DFT results

Ta3Ga2 in P4/mbm
functional: r²SCAN
transition temperature T$_{c}$ calculated with μ* set to 0.10: 0.00 K
transition temperature T$_{c}$ calculated with μ* set to 0.16: 0.00 K

Zr2InN in P63/mmc
functional: r²SCAN
transition temperature T$_{c}$ calculated with μ* set to 0.10: 1.2 K
transition temperature T$_{c}$ calculated with μ* set to 0.16: 0.20 K

tetragonal Pd6 Sb1 Sc1 in P4/mmm
functional: PBEsol + SOC
transition temperature T$_{c}$ calculated with μ* set to 0.10: 0.00 K
transition temperature T$_{c}$ calculated with μ* set to 0.16: 0.00 K

β1-Cu3Al in Fm-3m
functional: r²SCAN
transition temperature T$_{c}$ calculated with μ* set to 0.10: 0.00 K
transition temperature T$_{c}$ calculated with μ* set to 0.16: 0.00 K

TiW7 in Im-3m
functional: r²SCAN
transition temperature T$_{c}$ calculated with μ* set to 0.10: 0.00 K
transition temperature T$_{c}$ calculated with μ* set to 0.16: 0.00 K

tetragonal Pd3 Ru1 Sc4 in P4/mmm
functional: r²SCAN
transition temperature T$_{c}$ calculated with μ* set to 0.10: 0.00 K
transition temperature T$_{c}$ calculated with μ* set to 0.16: 0.00 K

hexagonal Al3 Ni2 Y1 in P6/mmm
functional: r²SCAN
transition temperature T$_{c}$ calculated with μ* set to 0.10: 0.00 K
transition temperature T$_{c}$ calculated with μ* set to 0.16: 0.00 K

C54 titanium disilicide in Fddd
functional: r²SCAN
transition temperature T$_{c}$ calculated with μ* set to 0.10: 0.16 K
transition temperature T$_{c}$ calculated with μ* set to 0.16: 0.00 K

rhombohedral In3 Te4 in R$\bar{3}$m
functional: PBEsol + SOC
transition temperature T$_{c}$ calculated with μ* set to 0.10: 0.39 K
transition temperature T$_{c}$ calculated with μ* set to 0.16: 0.00 K

tetragonal Cd1 Zr2 in I4/mmm
functional: r²SCAN
transition temperature T$_{c}$ calculated with μ* set to 0.10: 4.3 K
transition temperature T$_{c}$ calculated with μ* set to 0.16: 2.1 K

tetragonal Pt5 Sc1 Si1 in P4/mmm
functional: PBEsol + SOC
transition temperature T$_{c}$ calculated with μ* set to 0.10: 0.00 K
transition temperature T$_{c}$ calculated with μ* set to 0.16: 0.00 K

rhombohedral As2 C3 Zr5 in R$\bar{3}$m
functional: r²SCAN
transition temperature T$_{c}$ calculated with μ* set to 0.10: 4.1 K
transition temperature T$_{c}$ calculated with μ* set to 0.16: 1.3 K

AlB2-type BaGa$_{2}$
functional: r²SCAN
transition temperature T$_{c}$ calculated with μ* set to 0.10: 1.3 K
transition temperature T$_{c}$ calculated with μ* set to 0.16: 0.41 K

monoclinic Ta2 Te3 in C2/m
functional: r²SCAN
transition temperature T$_{c}$ calculated with μ* set to 0.10: 1.0 K
transition temperature T$_{c}$ calculated with μ* set to 0.16: 0.27 K

B11 TiCu
functional: r²SCAN
transition temperature T$_{c}$ calculated with μ* set to 0.10: 0.12 K
transition temperature T$_{c}$ calculated with μ* set to 0.16: 0.00 K

tetragonal Al3 In1 Zr12 in P4/mmm
functional: r²SCAN
transition temperature T$_{c}$ calculated with μ* set to 0.10: 1.4 K
transition temperature T$_{c}$ calculated with μ* set to 0.16: 0.31 K

tetragonal Ru4 Sn6 Y1 in I$\bar{4}$2m
functional: r²SCAN
transition temperature T$_{c}$ calculated with μ* set to 0.10: 1.3 K
transition temperature T$_{c}$ calculated with μ* set to 0.16: 0.34 K

cubic Ce1 Rh3 in Pm$\bar{3}$m
functional: PBEsol + SOC
transition temperature T$_{c}$ calculated with μ* set to 0.10: 0.00 K
transition temperature T$_{c}$ calculated with μ* set to 0.16: 0.00 K

trigonal Ag3 O1 in P$\bar{3}$1m
functional: r²SCAN
transition temperature T$_{c}$ calculated with μ* set to 0.10: 0.00 K
transition temperature T$_{c}$ calculated with μ* set to 0.16: 0.00 K

B11 TiAg in P4/nmm
functional: r²SCAN
transition temperature T$_{c}$ calculated with μ* set to 0.10: 0.00 K
transition temperature T$_{c}$ calculated with μ* set to 0.16: 0.00 K

hexagonal Al5 Ba5 Sn1 in P$\bar{6}$m2
functional: PBEsol + SOC
transition temperature T$_{c}$ calculated with μ* set to 0.10: 0.20 K
transition temperature T$_{c}$ calculated with μ* set to 0.16: 0.00 K

orthorhombic Nb1 Pd2 in Immm
functional: r²SCAN
transition temperature T$_{c}$ calculated with μ* set to 0.10: 0.73 K
transition temperature T$_{c}$ calculated with μ* set to 0.16: 0.00 K

NbW5 in Cmmm
functional: PBEsol + SOC
transition temperature T$_{c}$ calculated with μ* set to 0.10: 0.00 K
transition temperature T$_{c}$ calculated with μ* set to 0.16: 0.00 K

tetragonal Ni1 Ti4 Zn1 in P4/mmm
functional: r²SCAN
transition temperature T$_{c}$ calculated with μ* set to 0.10: 1.2 K
transition temperature T$_{c}$ calculated with μ* set to 0.16: 0.24 K